Task: estimate the r2SCAN meta-GGA result for CsTlIn2Cl4 in P2/m.
Answer: average Cl-site bond length (6 nearest neighbors) 3.281 angstrom